Calculated properties

uncoated MgO(100) substrate, ordered monolayer of the sulfonic acid C6H6O3S (R-SO3H → RSO3* + H*, R = phenyl, H* on a surface anion), areal density 3.25 nm⁻², 2-molecule supercell
functional: rev-vdW-DF2
remark: not checked against measurements
reaction energy per molecule (from the uncoated surface and the gas, negative if favourable): -2.27 eV
reaction energy per area (from the uncoated surface and the gas, negative if favourable): -7.4 eV/nm²

adsorbate-free Pt(111) surface, ordered monolayer of the alcohol C12H26O (R-OH → RO* + ½ H2, R = dodecyl), areal density 4.28 nm⁻², 2-molecule supercell
functional: BEEF-vdW on rev-vdW-DF2 geometries
remark: not checked against measurements
reaction energy per molecule (from the uncoated surface and the gas, negative if favourable): -0.10 eV
work function of the uncoated surface: 5.92 eV